DFT results

Cs2O(10-14)/cubic CsPbBr3(100) by r2SCAN+rVV10 → W_sep 0.790 J/m², shortest distance across the interface 2.08 Å, dipole potential step across the interface -1.92 eV
cubic PbTiO3(100)/LaCuOSe(101), lattice match 2 by r2SCAN+rVV10 → W_sep 1.46 J/m², shortest distance across the interface 1.85 Å, dipole potential step across the interface 1.15 eV
Pt(111)/CdAs2(110) by r2SCAN+rVV10 (remark: this method failed a lab check: work of separation) → W_sep 2.10 J/m²
Au(111)/Mo2N(101) (anti-anatase type) by r2SCAN+rVV10 → W_sep 2.54 J/m², interfacial work of adhesion (bounded above by 2γ of the metal) 2.45 J/m², contact angle 0 deg, interfacial distance 1.96 Å
TiS2(0001)/Tm2O3(110) by r2SCAN+rVV10 → W_sep 0.521 J/m², shortest distance across the interface 2.84 Å, dipole potential step across the interface 0.987 eV
RuSi(110)/ScAlN2(010) [wurtzite (10-10)] by r2SCAN+rVV10 → W_sep 3.12 J/m², shortest distance across the interface 1.74 Å, dipole potential step across the interface 3.32 eV
W(110)/TaN-terminated Ta2N(10−11) (ε-Fe2N type) by r2SCAN+rVV10 → W_sep 3.83 J/m², interfacial work of adhesion (bounded above by 2γ of the metal) 3.83 J/m², contact angle 91.1 deg, interfacial distance 1.59 Å
hexagonal Si3N4(10-10)/SrTiO3(110) by r2SCAN+rVV10 → W_sep 1.72 J/m², shortest distance across the interface 1.63 Å, dipole potential step across the interface 0.833 eV
Be(0001)/tetragonal YSi2(001), lattice match 2 by r2SCAN+rVV10 → W_sep 1.87 J/m², shortest distance across the interface 2.18 Å, junction contact potential 0.844 eV
YNi2(111)/PtSn2(111) by r2SCAN+rVV10 → W_sep 2.64 J/m², shortest distance across the interface 2.46 Å, junction contact potential -0.917 eV
Cccm SrGa2Te4(110) on R-3m GaGeTe(0001), fit 2 by r2SCAN+rVV10 → W_sep 0.147 J/m², shortest distance across the interface 3.63 Å, dipole potential step across the interface 0.0601 eV
BaZrO3(100)/InPS4(100) by r2SCAN+rVV10 → W_sep 0.243 J/m², shortest distance across the interface 2.97 Å, dipole potential step across the interface -0.775 eV
Cu(111)/NaTaO3(120) (orthorhombic perovskite type) by r2SCAN+rVV10 (remark: this method failed a lab check: a work of adhesion's change between two substrates) → W_sep 0.540 J/m², interfacial work of adhesion (bounded above by 2γ of the metal) 0.541 J/m², contact angle 135 deg
SrTiO3(100)/Sr2Ta2O7(010), lattice match 2 by r2SCAN+rVV10 → W_sep 1.39 J/m², shortest distance across the interface 2.15 Å, dipole potential step across the interface 0.646 eV
tetragonal ZrO2(100)/Tm2O3(110) by r2SCAN+rVV10 → W_sep 3.29 J/m², shortest distance across the interface 2.08 Å, dipole potential step across the interface 0.885 eV
P63mc AlN(10-10) on P63mc BeO(10-10) by r2SCAN+rVV10 → W_sep 1.23 J/m², shortest distance across the interface 1.69 Å, dipole potential step across the interface 0.260 eV
Fm-3m CdF2(110) on P21/c Ba2TiO4(10-1) by r2SCAN+rVV10 → W_sep 1.25 J/m², shortest distance across the interface 2.08 Å, dipole potential step across the interface -0.393 eV
P-6m2 WC(10-10) on P42/mnm MgH2(100) by r2SCAN+rVV10 (remark: this method failed a lab check: work of separation) → W_sep 2.29 J/m²
Nb(110)/Co2B(211) by r2SCAN+rVV10 → W_sep 5.07 J/m², shortest distance across the interface 2.25 Å, junction contact potential -0.300 eV
Cu3Ge(001)/Fe2O3(0001) by r2SCAN+rVV10 (remark: this method failed a lab check: work of separation) → W_sep 1.58 J/m²
P63/mmc CuS(0001) on Im-3m W(111) by r2SCAN+rVV10 → W_sep 3.78 J/m², shortest distance across the interface 2.22 Å, junction contact potential -0.332 eV
F-43m InP(110) on R-3m SrZrN2(10-14) by r2SCAN+rVV10 → W_sep 0.723 J/m², shortest distance across the interface 2.20 Å, dipole potential step across the interface 1.72 eV
Cu(111)/Bi(0001) by r2SCAN+rVV10 → W_sep 1.22 J/m², shortest distance across the interface 2.62 Å, junction contact potential 0.841 eV
Fd-3m HfMo2(100) on P63/mmc PtSn(10-10) by r2SCAN+rVV10 → W_sep 3.55 J/m², shortest distance across the interface 2.66 Å, junction contact potential -0.748 eV